DFT results

| crystal | symmetry | theory | net magnetic moment μ [μB per atom] |
|---|---|---|---|
| TiTa6W | R-3m | r2SCAN+rVV10 | 0.0 |
| Be4CuV | F-43m, cubic | r2SCAN | 0.0 |
| B6CaH2N6 | P3, trigonal | r2SCAN+rVV10 | 0.0 |
| N3Ti4 | Pm-3m, cubic | r2SCAN | 0.2 |
| Be(OH)F | Pmn21 | r2SCAN | 0.0 |
| AlN3Ti2 | I4/mmm, tetragonal | r2SCAN | 0.0 |
| Ba2Ga3H3Sn | P3m1, trigonal | PBE | 0.0 |
| FMgNZn | P4/mmm, tetragonal | r2SCAN | 0.0 |
| In6Pt2Te | I4/mmm, tetragonal | PBE | 0.0 |
| BeO2Ra | Fd-3m, cubic | r2SCAN | 0.0 |
| HKO | P21/c, monoclinic | HSE06 | 0.0 |
| glauberite CaNa2O8S2 | - | r2SCAN | 0.0 |
| CdCuLiS2 | P3m1, trigonal | r2SCAN | 0.0 |
| HMgRh | P4/mmm, tetragonal | r2SCAN | 0.0 |
| γ-MnS | P63mc | r2SCAN+rVV10 | 0.0 |
| N2WZn | P-6m2, hexagonal | B3LYP | 0.0 |
| BaPbBr3Cl | P21/m | r2SCAN | 0.0 |
| CuPd2Sn | I4/mmm, tetragonal | r2SCAN | 0.0 |
| Ag2BaGe2 | I4/mmm, tetragonal | PBEsol | 0.0 |
| Ba2GaNi | Cmcm, orthorhombic | r2SCAN | 0.0 |
| BRu | Cmcm, orthorhombic | r2SCAN | 0.0 |
| Al4GaO20Sb5 | Cmmm, orthorhombic | r2SCAN | 0.0 |
| AlIr2Zn | P4/mmm, tetragonal | PBEsol | 0.0 |
| SrUO4 | Cmmm | r2SCAN | 0.0 |
| ClPTh | P4/nmm, tetragonal | r2SCAN | 0.0 |
| LuO6RbSn2 | C2/m, monoclinic | r2SCAN | 0.0 |
| Bi2MgTiO6 | R3 | HSE06 | 0.0 |
| BrCY | C2/m, monoclinic | r2SCAN | 0.0 |
| Pt3Sb2 | Ibam, orthorhombic | r2SCAN | 0.0 |
| BrCl3S | Pc, monoclinic | r2SCAN+rVV10 | 0.0 |
| RbPb2Nb3O10 | Pc | r2SCAN | 0.0 |
| Al2MgPt2 | P-3m1, trigonal | PBEsol | 0.0 |